DFT results

Formula, System, Theory, Remark, Result
"(OH + H)/Si(100)-(2×1) (one pair per dimer, all OH on one side of the row)", "surface Si atom (bonded to 3 Si, and to O of the adsorbate; 1.5 Å below the adsorbate-free surface's top heavy atom) beside reacted acetone (turned into C3H7O (with H from the slab, on Si)), surface coverage 0.85 nm⁻²", PBEsol ΔSCF on r2SCAN+rVV10 geometries, other products may be lower, "Si 2p3/2 binding energy (referenced to the vacuum level of the adsorbate-free surface, calibrated to one measured line) 104.36 eV; Si 2p3/2 chemical shift referenced to the substrate's own Si 2p3/2 line 0.65 eV"
bare Pnma-NiSi(010) (shortest cell edge along b), "surface Si atom (bonded to 4 Ni and Si, and to O of the adsorbate; 0.1 Å above the adsorbate-free surface's top heavy atom) beside intact adsorbed COS, surface coverage 0.89 nm⁻²", RPBE ΔSCF on r2SCAN+rVV10 geometries, "its lab check passed, but had no case like this; the thin slab distorts; the surface is metastable, as it has a lower form", "Si 2p3/2 BE (vs. EF, one-point calibration to experiment) 99.99 eV; Si 2p3/2 chemical shift referenced to the substrate's own Si 2p3/2 line 0.32 eV"
α-quartz SiO2(0001) with 9.7 geminal silanols per nm², "surface Si atom (bonded to 3 O, and to N of the adsorbate; 1.0 Å below the adsorbate-free surface's top heavy atom) beside reacted NH (turned into H2NO (with OH from the slab, on Si)), coverage 0.70 per nm²", PBEsol ΔSCF on r2SCAN+rVV10 geometries, "its lab check passed, but had no case like this; other products may be lower", "Si 2p3/2 binding energy (referenced to the vacuum level of the adsorbate-free surface, calibrated to one measured line) 108.13 eV; Si 2p3/2 chemical shift referenced to the substrate's own Si 2p3/2 line -0.31 eV"
clean CoSi2(111) surface with Si–Co–Si trilayer termination, "surface Si atom (bonded to 3 Co, and to N of the adsorbate; 0.2 Å above the adsorbate-free surface's top heavy atom) beside intact adsorbed SiH2(NHtBu)2, surface coverage 0.91 nm⁻²", RPBE ΔSCF on r2SCAN+rVV10 geometries, "its lab check passed, but had no case like this; at best metastable, as a reacted form is lower", "Si 2p3/2 BE (vs. EF, one-point calibration to experiment) 99.46 eV; Si 2p3/2 chemical shift referenced to the substrate's own Si 2p3/2 line -0.04 eV"
AlN(0001) with 75% NH2 and 25% NH3 on the top-layer Al sites, "Si atom (in Cl3Si; bonded to 3 Cl, and to N of the surface) of reacted SiCl4 (split into Cl3H2NSi (with NH2 from the slab, with no bond to the surface) and Cl (on Al)), surface coverage 1.00 nm⁻²", HSE06 ΔSCF on r2SCAN+rVV10 geometries, "its lab check passed, but had no case like this; the slab has an unscreened polarization field; the slab's own field lowers the top's lines by roughly 0.55 eV against the substrate's; other products may be lower", "Si 2p3/2 binding energy (referenced to the vacuum level of the adsorbate-free surface, calibrated to one measured line) 107.76 eV"
pristine β-Si3N4(0001), "surface Si atom (bonded to 3 N, and to O of the adsorbate; 0.3 Å below the adsorbate-free surface's top heavy atom) beside reacted acetic acid (split into C2H3O (on N and Si) and OH (on Si)), surface coverage 0.67 nm⁻²", HSE06 ΔSCF on r2SCAN+rVV10 geometries, "its lab check passed, but had no case like this; the surface is metastable, as it has a lower form; other products may be lower", "Si 2p3/2 binding energy (referenced to the vacuum level of the adsorbate-free surface, calibrated to one measured line) 107.10 eV; Si 2p3/2 chemical shift referenced to the substrate's own Si 2p3/2 line 0.29 eV"